Simulation summary

We ran PBEsol on HSE06 geometries on gallium at the silicon position complexed with an interstitial hydrogen atom (Ga_Si–H_i) in 4H-silicon carbide (4H polytype, charge -1, spin 1/2, on the quasi-cubic site of Si, about Cs symmetry, nucleus: Si with 4 C at 1.88 to 1.89 Å, 3.97 Å from the atom with the most spin) (remark: this charge is never the stable one; the isotropic part lacks core polarization) and found that its ²⁹Si isotropic hf coupling (A_xx + A_yy + A_zz)/3 is -30.6 MHz and its ²⁹Si anisotropic HFCC A_aniso (A∥ = A_iso + 2A_aniso) is -3.11 MHz.